We ran RPBE-D3//r2SCAN+rVV10 on MeOH adsorbed on amorphous HfO2 with 6.7 OH per nm² (coverage 0.84 per nm², intact) (remark: not checked against measurements; one small patch, and a learned potential made the glass) and found that its ΔE_ads (negative means binding) is -0.86 eV. We ran B2GP-PLYP-D3(BJ)//ωB97X-D3(BJ) on the SH + H⁻ channel of DEA to gaseous H2S (remark: not checked against measurements) and found that its thermochemical threshold at 0 K is 3.22 eV. When gaseous AsClBr2 (name: dibromochloroarsine) is calculated with r2SCAN-D4//ωB97X-D3(BJ) (remark: this method's mean absolute error is over its lab check's limit), the vertical ionization energy is 10.02 eV. When an isolated pair of neutral Ga and Zr atoms (lowest electronic state found, relative to the separate atoms) is calculated with scalar-relativistic Hartree-Fock (remark: not checked against measurements), the V(r = 0.7 Å) is 592.7 eV, the V(r = 0.8 Å) is 350.9 eV, the V(r = 0.9 Å) is 220.2 eV, the V(r = 1 Å) is 143.6 eV, the V(r = 1.1 Å) is 95.61 eV and the V(r = 1.2 Å) is 64.11 eV.